Computed values

Mg3CdZn2O6 in P3m1 (at 2.5 GPa) was studied in PBEsol, where its theoretical band gap equals 1.65 eV.
A 2D sheet of LiBiCl4 was studied in GLLB-SC, where its theoretical band gap equals 5.04 eV.